With DFT-HSE06, we obtain for Be2Si2PAs3 (C2) (remark: doubtful: it includes the strain energy of another functional's geometry) a ΔEf of -0.34 eV atom⁻¹.
With rVV10, we obtain for Ir3Si (I4/mcm) a density of electronic states g(E) within roughly 0.2 eV on either side of the Fermi level of 0.573 states/eV per atom.
Calculations on Cs2ThH2S4(110) surface (P-1) (13.1 Å film) with HSE12s yield a theoretical Eg (direct) of 3.559 eV.
With HISS, we obtain for lutetium substituting for barium in Ba2LaRuO6 (P-1) (1 in 6) (remark: not the ground state; doubtful: differences from other cells or methods may come from unequal k-meshes, smearings or other settings) a maximum site-projected spin moment of 1.993 μB.
Calculations on Sc5Ru4In (P4/mmm) with DFT-r2SCAN yield a density of electronic states g(E) within roughly 0.2 eV on either side of the Fermi level of 0.545 states/eV per atom.
With DFT (LDA), we obtain for a neutral As-on-N antisite in In2Al2NAs3 (Amm2) (32-atom cell) a density of electronic states g(E) within roughly 0.4 eV on either side of the Fermi level of 0.138 states/eV per atom.
With SOGGA, we obtain for RbKGa2H2 (Cm) an E_mix (ref. KGaH and RbGaH, both R-3m) of 1.995 meV/atom.
Calculations on a neutral vacancy on the tungsten sublattice (5-fold site) in Ta2W2S7Te (P1) (24-atom cell) with BEEF-vdW yield a density of electronic states g(E) within roughly 0.4 eV on either side of the Fermi level of 0.370 states/eV per atom.
Calculations on the (100) surface of SrCaCr2O8 (I-4m2) (3.7 Å film) with DFT-PBEsol yield a specific surface energy of 0.32 J/m2.
Calculations on Ba2SrCaTe4 (P2/m) with DFT-r2SCAN yield a conduction-band effective mass of 0.37 m₀.
With DFT-PBEsol, we obtain for Zr3Co8In (P3m1) an elastic constant C13 of 121.7 GPa, an elastic constant C33 of 299.4 GPa, an elastic constant C44 of 67.92 GPa, a maximum site-projected spin moment of 0.763 μB and a ν_VRH of 0.319.
With DFT-HSE06, we obtain for IrCo2 (P-6m2) (remark: not the ground state) a theoretical band-gap energy of 0.00 eV.
In experiments on Ga2S3 (hexagonal), the density is 3.7 g/cm³. Calculations on Ga2S3 (I41md) with DFT-r2SCAN yield a unit-cell parameter a of 6.775 Å, a c lattice constant of 10.63 Å, a mass per unit volume of 3.208 g/cm^3, an avg. NN distance rNN of 2.249 Å and a mean separation ⟨d⟩ between gallium and its 4 closest neighbors of 2.298 Å.
With HSE06+D3(BJ), we obtain for niobium substituting for platinum (next to 3 Se and 3 Te) in ordered PtSe1.2Te0.8 (P-3m1) (1 in 20) a density of electronic states g(E) within roughly 0.4 eV on either side of the Fermi level of 0.268 states/eV per atom.
With DFT (LDA), we obtain for ZnAlNO (Pca2_1) a conduction-band effective mass of 0.29 m₀.
Calculations on Ti4CO (I41md) with HISS yield a theoretical band-gap energy of 0.00 eV.